At the B3LYP-D4/C-PCM level, the fourth transition state in the aqueous cleavage of the Ge-O bond of GeF3-OSi(OH)3 (a cluster model of a silicate of Ge) by acid hydrolysis with H3O⁺ (3 further explicit waters, etchant at 1 mol/L, associative path; at this point: Ge-O breaks and 2 H transfers) shows a Ge–O distance to the leaving group of 2.983 Å and an imaginary frequency (absolute value) of 46 1/cm.
At the DFT (PBEsol) level, the band of the bend of OH bonded to Hf (one mode per cell) at the reacting site before the step OH* + MeSO3H → O3SMe* + H2O on hydroxylated m-HfO₂(1̄11) surface (OH coverage: 2.3 nm⁻² terminal, 2.3 nm⁻² bridging) (1.3 nm² cell) (remark: not checked against measurements; rough, from few k-points) shows an infrared intensity per cell, sum of the two in-plane polarizations of 86 km/mol.
At the RPBE//rev-vdW-DF2 level, a CHC overlayer on the Al/Cu-terminated θ-CuAl₂(101) surface (1.41 nm² cell) (remark: not checked against measurements; the surface itself rearranges; lies above a mixture of thinner and denser layers in rev-vdW-DF2) shows a mean formation energy per adsorbate at 7.1 per nm², against CH₄(g) and H₂(g) of 4.15 eV and a mean formation energy per adsorbate at 9.9 per nm², against CH₄(g) and H₂(g) of 4.34 eV.
At the HSE06 hybrid DFT level, a missing C atom paired with vanadium substituting for Si in 4H-SiC (4H polytype, charge +1, spin 1, on the hexagonal site of C and the hexagonal site of Si, about C3v symmetry, nucleus: C with 4 Si at 1.86 to 1.91 Å, 3.48 Å from the atom with the most spin, mean of 6 alike) shows a ¹³C Fermi contact term a of 2.25 MHz, a ¹³C anisotropic hyperfine parameter b (A∥ = a + 2b) of 1.30 MHz, a ∫(ρ↑ − ρ↓) dV over the atom's Voronoi cell of 0.019 electrons, a l = 0 projected spin population in the atom's PAW sphere of 0.001 electrons and a p contribution to the site's PAW-sphere spin magnetisation of 0.011 electrons.
According to G0W0@ωB97X-D3(BJ)//ωB97X-D3(BJ), gaseous CF3COF (name: trifluoroacetyl fluoride) has an IE of occupied level 1, numbered from the top with degenerate levels merged of 13.2 eV, an IE of occupied level 2, numbered from the top with degenerate levels merged of 15.2 eV, an IE of occupied level 3, numbered from the top with degenerate levels merged of 15.6 eV, an IE of occupied level 4, numbered from the top with degenerate levels merged of 16.3 eV, an IE of occupied level 5, numbered from the top with degenerate levels merged of 16.9 eV and an IE of occupied level 6, numbered from the top with degenerate levels merged of 17.8 eV.
According to r2SCAN meta-GGA, an O vacancy with added H near the interface of SiO2 on Si(001) (5.3 Å into the amorphous SiO2 from interface 1) (remark: one site in one model; the same calculation in HSE06 missed its lab check) has a (+1/0) charge transition level above the Si VBM of 0.66 eV.
According to G0W0@ωB97X-D3(BJ)//ωB97X-D3(BJ), gaseous AsH2Me (name: methylarsine) has an IE of occupied level 1, numbered from the top with degenerate levels merged of 9.7 eV, an IE of occupied level 2, numbered from the top with degenerate levels merged of 12.0 eV, an IE of occupied level 3, numbered from the top with degenerate levels merged of 12.5 eV, an IE of occupied level 4, numbered from the top with degenerate levels merged of 14.8 eV and an IE of occupied level 5, numbered from the top with degenerate levels merged of 19.5 eV.
According to ωB97M-V/SMD//B3LYP-D4, the reaction of S(O)₂(OH)(OOH) with SiH(SiH₃)(OSiH₃)₂ in water to give H₂SO₄ and Si(OH)(SiH₃)(OSiH₃)₂ (undissociated molecules at 1 mol/L in pure water, no explicit solvent) (remark: checked against only a few measurements) has a ΔG of reaction (25 °C) of -471.4 kJ mol⁻¹ and a ΔE_elec of reaction of -479.8 kJ mol⁻¹.
At the LAK on r2SCAN geometries level, an O atom (bonded to 4 Zn; 2.81 Å from the defect) at an O vacancy with one H 2.5 Å away (charge -1; as H on metal; the missing O was bonded to 1 In and 3 Zn; the metals nearest to the vacant site are Zn at 1.5 Å, Zn at 1.7 Å, In at 2.1 Å, Zn at 2.1 Å and Zn at 3.1 Å) in amorphous In-Zn oxide (In:Zn = 1:3) (remark: such values missed their lab check; a learned potential made the glass; it may ionize in a larger cell; metals trap two of the electrons, and in HSE06 such forms are almost never as stable as charge +1) shows a ¹⁷O quadrupole coupling constant (C_Q) of 2.49 MHz.
At the r2SCAN+rVV10 level, the etch step *Mg + *OH + HF(g) + H2O(g) → *Mg-F + H2O(g) + H2O(g) (HF turning OH into H2O, with H2O as the proton's relay) on hydroxylated MgO(111), with 13.1 bridging OH per nm² (0.91 nm² cell) shows a shift in the out-of-plane dipole per cell relative to the pre-step surface (positive toward vacuum, after reaction and loss of any volatile product) of -0.14 e Å.
At the r2SCAN molecular dynamics level, one impact of a neutral 50 eV Ar atom on H-terminated Si(100)-(2×1) (one H per dimer atom) (incident at 75° from the normal, on a line that passes 1.98 Å from H 1.4 Å above the top and 1.01 Å from H 1.4 Å above the top, slab at 0 K, depths below the host's highest atom, negative above it) (remark: one trajectory, not a mean) shows a shortest projectile–atom distance in the 234 fs snapshot of 3.26 Å.
At the binary-encounter-Bethe (BEB) theory on G0W0 levels//ωB97X-D3(BJ) level, gaseous Ir(NMe2)3 (name: tris(dimethylamido)iridium) (remark: not checked against measurements) shows an electron-impact total ionization cross section (TICS) at 8 eV of 0.618 Å², an electron-impact total ionization cross section (TICS) at 10 eV of 2.53 Å², an electron-impact total ionization cross section (TICS) at 12 eV of 4.56 Å², an electron-impact total ionization cross section (TICS) at 15 eV of 8.29 Å², an electron-impact total ionization cross section (TICS) at 20 eV of 16.0 Å² and an electron-impact total ionization cross section (TICS) at 30 eV of 26.6 Å².
At the r2SCAN meta-GGA level, an O atom (bonded to 1 Ga and 2 Zn; 3.03 Å from the defect) at an O vacancy holding two H (charge 0; as two H on metals; the missing O was bonded to 1 Ga and 3 Zn; nearest metals Zn at 2.0 Å, Ga at 2.2 Å, Zn at 2.3 Å, Zn at 2.3 Å and Ga at 3.3 Å) in amorphous Ga-Zn-O with Ga:Zn = 1:2 (remark: such values missed their lab check; a learned potential made the glass) shows a ¹⁷O quadrupole coupling constant (C_Q) of 5.59 MHz and an EFG asymmetry parameter η of 0.11.
At the ωB97M-V//ωB97X-D3(BJ) level, the gas-phase dissociation P(NEtMe)2(OH) → P(NEtMe)(OH) + NEtMe (remark: not checked against measurements) shows a D_0 of 3.07 eV.
At the PBEsol on r2SCAN geometries level, vacancy-mediated migration of Sc in HfB₂ (P6/mmm, no. 191) (on Hf's site, paired with a vacancy of Hf) (remark: not checked against measurements; may not be converged with the cell's size) shows a solute–vacancy binding energy (positive = attractive) of -0.20 eV.
According to HSE06 hybrid DFT, substitutional Si on the Se site in freestanding 1T-ZrSe₂ monolayer (remark: one charge is never the lowest in HSE06 (negative U); a charge is only barely stable; such values missed their lab check) has a trap level Et − Ev (-/2-) of 1.05 eV, a trap depth Ec − Et (-/2-) of 0.15 eV and a defect level ε(-1/-2) with respect to the vacuum level of -5.13 eV.
At the LAK on r2SCAN geometries level, an O atom (bonded to 1 In, 1 Ga and 1 Zn; 3.23 Å from the defect) at interstitial H (charge -1; as a hydroxyl; nearest metals Ga at 2.4 Å, Ga at 2.5 Å, In at 2.6 Å, In at 2.7 Å and Zn at 3.2 Å) in a-InGaZnO (In:Ga:Zn = 3:1:2) (remark: such values missed their lab check; a learned potential made the glass; it may ionize in a larger cell; metals trap two of the electrons, and in HSE06 such forms are almost never as stable as charge +1) shows a ¹⁷O quadrupole coupling constant (C_Q) of 4.88 MHz.
At the r2SCAN meta-GGA level, GaAs:Hf (F-43m, N_Hf = 3.4×10²⁰ cm⁻³, 1.56% of Ga sites) (periodic array of neutral dopants, at the undoped r2SCAN lattice, no spin-orbit coupling) (remark: not checked against measurements; dopant states pin the Fermi level, so the carrier count is an estimate) shows an ε̄_d(maj) − EV of the Hf d level in the conduction band, majority spin of 1.36 eV, a majority-spin conduction-band Hf d level, bottom relative to E_VBM of 1.22 eV, a top of the spin-majority Hf d-derived band in the CB, measured from the VBM of 1.47 eV, an occupation of the majority-spin Hf d level in the conduction band of 41 % and a Hf character of the majority spin Hf d-derived conduction-band level of 60 %.
According to r2SCAN + one-dimensional multiphonon theory with HSE06 coupling, Hf on Ga's site in zinc-blende GaP (F-43m) (net spin 1 μB at charge 0 and 2 μB at charge -1) (remark: such values missed their lab check badly, and real capture can be far faster) has a direct nonradiative multiphonon electron capture cross section at room temperature, initial charge state 0 of 2.2e-15 cm².
According to r2SCAN ΔSCF, an O atom (neighbours Zn at 1.96 Å (which has 4 O), Zn at 2.00 Å (4 O), Zn at 2.05 Å (4 O), Zn at 2.19 Å (4 O), In at 2.60 Å (6 O)) in a-InGaZnO (In:Ga:Zn = 1:3:6) (defect-free, quenched sample 5) (remark: not checked against measurements; a learned potential made the glass) has an O 1s binding energy relative to the average for oxygen in the defect-free film of 0.14 eV.
According to r2SCAN meta-GGA, an O atom (neighbours Ga at 1.92 Å (which has 4 O), Zn at 1.95 Å (3 O), Zn at 2.00 Å (4 O), Ga at 2.12 Å (5 O); 2.38 Å from the defect) at an O vacancy holding two H (charge 0; as two H on metals; the missing O was bonded to 2 Ga and 1 Zn; nearest metals Ga at 2.0 Å, Zn at 2.0 Å, Ga at 2.3 Å, Ga at 3.2 Å and Ga at 3.2 Å) in amorphous Ga-Zn-O with Ga:Zn = 2:1 (remark: not checked against measurements; a learned potential made the glass; with the core hole its sign may differ) has an O 1s BE shift (initial state only) vs. mean O BE of the defect-free film of 0.67 eV and an initial-state O 1s core-level shift (CLS) from the same atom's binding energy in the pristine structure of 1.64 eV.
According to rev-vdW-DF2//r2SCAN+rVV10, the reaction Al(CH3)2* + H* → AlCH3* + CH4(g) (elimination from an adsorbed fragment; the group's CH3 leaves with the other site's H) at two bonded surface atoms (Al-H and N-Al(CH3)2) on otherwise clean AlN(10-10) (1.23 nm² cell) (remark: not checked against measurements; the surface rearranged as it relaxed) has an energy of reaction including desorption of the gaseous product of 1.00 eV, a ΔE_rxn to the adsorbed products, prior to product desorption of 0.68 eV and a volatile by-product desorption energy of 0.32 eV.
At the r2SCAN on r2SCAN+rVV10 geometries level, a surface Ge atom (bonded to 3 Ge, and to P of the adsorbate; 0.7 Å below the adsorbate-free surface's top heavy atom) beside intact adsorbed PH3 on bare Ge(100) p(2×2) surface with tilted dimers (coverage 0.78 per nm²) shows an atoms-in-molecules (AIM) charge on Ge in the ground state of 0.07 e and a Bader charge on Ge in the core-hole state, including the charge of the hole of -0.14 e.
According to harmonic transition-state theory on optB88-vdW//rev-vdW-DF2, I loss from AlI₃* to give AlI₂* and I* on the Al-terminated (110) facet of Al₃Ti already carrying 8.6 Br adatoms per nm² (1.4 nm² cell) (remark: the same calculation in rev-vdW-DF2 missed its lab check on clean surfaces' barriers; the layer has a lower arrangement that the search missed; the surface itself rearranges; counts from the reactant's rearranged layer; the top may be too high, as its layer is in a higher form than the reactant's; may include a further rebuilding of the surface; may be too fast, as any rise to the separated fragments isn't counted) has a log10 of the reactive sticking coefficient at 300 °C, neglecting site blocking by the layer of -12.0.
At the DD-r2SCAN level, La on Zr's site next to a vacancy of O in ZrSiO4 (I41/amd) (in its lowest form at each charge) (remark: not checked against measurements) shows a trap level Et − Ev (-/2-) of 7.01 eV, a dε(-1/-2)/dP, referenced to the VBM of 18 meV/GPa and a ∂(E_CBM − ε(-1/-2))/∂P of 9 meV/GPa.
According to optB88-vdW//rev-vdW-DF2, MoCl₅ on Si-terminated tetragonal MoSi₂(112) with 5.6 preadsorbed I atoms per nm² (1.24 nm² cell) (remark: the same calculation in rev-vdW-DF2 missed its lab check on clean surfaces; the surface itself rearranges; the layer rearranges into a higher form than its reference, and a lower one may exist; an adsorbed state may be short-lived; the search may have missed a lower arrangement of the layer; it binds differently on the clean surface) has an adsorption energy relative to that on the clean surface (positive = destabilized) of 2.19 eV.
At the ωB97X-D3(BJ) level, the product complex of the gas-phase protolysis Ni(CH2CHCH2)Cp + PH3 → Ni(PH2)Cp + CH3CHCH2 (singlet) shows a hydrogen–carbon distance for the bond that the reaction forms of 1.10 Å and a Mayer bond order of the H–C bond formed in the reaction of 0.96.
At the r2SCAN+rVV10 level, the reaction Zn-O + NH3 → Zn-NH2 + H-O of one molecule with one Zn-O bond in non-crystalline Zn₂SiO₄ (at one 3.35 Å bond picked for a low transition state, with the attacked Zn bonded to 3 O, and the leaving O to 1 Si and 2 Zn at angles of 65°, 113° and 139° to the bond, at the transition state) (remark: a learned potential made the glass; other bonds change too; the attacked bond doesn't fully break) shows an imaginary-mode wavenumber with the rest of the host held rigid of 156 1/cm, a Zn···O separation of the attacked centre and the leaving atom of 3.09 Å, a Zn(attacked)–N(molecule) distance of 1.95 Å, a distance between the N of the molecule and the transferred H of 1.60 Å and a distance d(O–H) between the leaving and transferred atoms of 1.05 Å.
According to harmonic transition-state theory on RPBE//rev-vdW-DF2, the reaction Ni(CH₂CHCH₂)₂* → Ni(CH₂CHCH₂)(CH₂CHCH)* + H* on Ni-terminated δ-Ni₂Si(100) (axes b < a < c) precovered with 6.7 CH₃ per nm² (1.05 nm² cell) (remark: the surface itself rearranges; the layer rearranges into a higher form than its reference, and a lower one may exist; getting through the layer probably has a higher barrier; may be too fast, as any rise to the separated fragments isn't counted; the reactant is unbound in this method, so this means little) has a log10 k_fwd (s⁻¹) at 200 °C of -11.2, a log10 k_fwd (s⁻¹) at 300 °C of -7.2 and a log10 k_fwd (s⁻¹) at 400 °C of -4.4.
According to rev-vdW-DF2, an ordered monolayer of the carboxylic acid C7H6O2 (R-COOH → RCOO* + ½ H2, R = phenyl) on clean Nb(110) (5.21 molecules per nm², 2 per cell) (remark: this kind of calculation missed its lab check; such changes were mostly too negative; a carboxylate has bent over, and binds through its carbon too) has a work function shift ΔΦ on coating of -1.06 eV.
According to r2SCAN+rVV10, one HCl molecule in amorphous GeS2 (at one cell's lowest site, centred 2.92 Å from the nearest atom of the undisturbed glass, closest contact H to S 2.12 Å, at rest) (remark: a learned potential made the glass; for the intact gas, which may also react with the glass) has a highest harmonic vibrational wavenumber of the guest in the rigid glass of 2310 1/cm, a harmonic vibrational frequency of the guest's 2nd highest mode with the glass atoms frozen of 570 1/cm, a guest harm. vib. freq. (3rd highest, glass fixed) of 490 1/cm, a rigid-host harmonic frequency ω of guest mode 4 (in descending order of frequency) of 140 1/cm, a rigid-host harmonic frequency ω of guest mode 5 (in descending order of frequency) of 80 1/cm and a rigid-host harmonic frequency ω of guest mode 6 (in descending order of frequency) of 60 1/cm.
At the optB88-vdW//rev-vdW-DF2 level, MoO₂Br₂ on the (321) surface of molybdenum precovered with 5.4 aluminum atoms per nm² (1.11 nm² cell) (remark: the same calculation in rev-vdW-DF2 missed its lab check on clean surfaces; it may split as it lands; an adsorbed state may be short-lived) shows an adsorption energy relative to that on the clean surface (positive = destabilized) of 0.84 eV.